compound  space group  case  theory  result
orthorhombic barium iron platinum phosphide BaFePtP2  F222, orthorhombic  -4.5% uniaxial strain along [110]  HSE12  electronic DOS in a window of about ±0.4 eV centered on the Fermi energy 0.365 states/eV per atom; maximum atom-resolved spin moment 3.161 μ_B
MnFe4Ni15  P4/mmm  -  DFT-r2SCAN  electronic DOS in a window of about ±0.4 eV centered on the Fermi energy 0.582 states/eV per atom; degree of spin polarisation around E_F -52.72 %; maximum atom-resolved spin moment 3.664 μ_B
cubic lanthanum copper oxide LaCu3O4  Pm-3n, cubic  at 4 GPa  DFT-r2SCAN  electronic DOS in a window of about ±0.4 eV centered on the Fermi energy 0.398 states/eV per atom
Co3AgPt2Sb6  R-3  -  DFT-r2SCAN  electronic DOS in a window of about ±0.4 eV centered on the Fermi energy 0.552 states/eV per atom
orthorhombic copper cobalt tin selenide CuCoSnSe4  Imma, orthorhombic  +3% biaxial strain in the (001) plane, other dimensions held  AM05  electronic DOS in a window of about ±0.4 eV centered on the Fermi energy 0.452 states/eV per atom
orthorhombic tantalum molybdenum selenide Ta3MoSe8  Imm2, orthorhombic  -1% uniaxial strain along [100]  rev-vdW-DF2  electronic DOS in a window of about ±0.4 eV centered on the Fermi energy 0.611 states/eV per atom; total energy per atom referenced to zero strain 1.075 meV per atom; uniaxial stress (tension positive) -1.465 GPa
cubic intermetallic HgSnBi2  Pm-3m, cubic  -  DFT-PBEsol  electronic DOS in a window of about ±0.4 eV centered on the Fermi energy 0.567 states/eV per atom; highest Γ-point phonon frequency of the simulation cell 92.30 cm^-1; configurational energy (Fm-3m ordering taken as zero) 6.665 meV per atom
orthorhombic Ag2CdSnSe2Te2  Aem2, orthorhombic  -  OFR2  electronic DOS in a window of about ±0.4 eV centered on the Fermi energy 0.289 states/eV per atom